Q: What does r²SCAN give for a neutral Si monovacancy (site 1 of 5) in Co3Ni2Si10 (C2/m) (45 atoms/cell)?
A: The average displacement of first-nearest-neighbor atoms away from the defect site is -0.121 angstrom and the greatest distance moved by any host atom is 0.125 angstrom.

Task: estimate the GGA-PBEsol result for a neutral Si vacancy (next to 4 Ni, 2 Pt and 2 Si) in Pt2Ni2GeSi3 (Pm) (32-atom cell).
Answer: average displacement of first-nearest-neighbor atoms away from the defect site 0.032 angstrom and greatest distance moved by any host atom 0.131 angstrom

Task: estimate the GGA-PBE result for a neutral Cd monovacancy in CdHgSSe (P3m1) (36 atoms/cell).
Answer: average displacement of first-nearest-neighbor atoms away from the defect site -0.080 angstrom and greatest distance moved by any host atom 0.235 angstrom

Q: What does GGA-PBE give for a neutral P monovacancy (next to 1 Cd, 4 Li and 3 Zn) in Li2CdZnP2 (R3m) (24 atoms/cell)?
A: The average displacement of first-nearest-neighbor atoms away from the defect site is -0.073 angstrom and the greatest distance moved by any host atom is 0.364 angstrom.

Q: What does GGA-PBEsol give for neutral antisite W on the Ge sublattice in WGeSi (I4mm) (27 atoms/cell)?
A: The average displacement of first-nearest-neighbor atoms away from the defect site is -0.014 angstrom and the greatest distance moved by any host atom is 0.057 angstrom.

Q: What does PBE+D3(BJ) give for neutral antisite Te on the Mo sublattice in ZrMoS3Te (P3m1) (24 atoms/cell)?
A: The average displacement of first-nearest-neighbor atoms away from the defect site is 0.141 angstrom and the greatest distance moved by any host atom is 0.154 angstrom.

Q: What does GGA-PBE give for a neutral Al-on-In antisite in InAlO3 (R3m) (35-atom cell)?
A: The average displacement of first-nearest-neighbor atoms away from the defect site is -0.189 angstrom and the greatest distance moved by any host atom is 0.210 angstrom.

Q: What does PBE+D3(BJ) give for a neutral W-on-Mo antisite in WMoS3Se (P3m1) (24-atom cell)?
A: The average displacement of first-nearest-neighbor atoms away from the defect site is 0.003 angstrom and the greatest distance moved by any host atom is 0.005 angstrom.